Calculated properties

Task: estimate the DFT (r2SCAN) result for Tl2GeS3 in P-1.
Answer: electronic permittivity by r2SCAN 6.87

Task: estimate the DFT (r2SCAN) result for NaNO2 in Imm2.
Answer: electronic permittivity by r2SCAN 2.14

Task: estimate the DFT (r2SCAN) result for Ca2Al2(B2O5)(BO3)2 in P-1.
Answer: electronic permittivity by r2SCAN 2.53

Q: What does DFT (r2SCAN) give for CsK2AuO2 in Pnma?
A: The electronic permittivity by r2SCAN is 3.42.